hexagonal FeCrAs (P-62m, #189) by PBE (remark: not the ground state) => energy of formation -0.09 eV/atom
orthorhombic SnCo2La2 (Cmce, #64) by PBE => net moment 0.00 μB/atom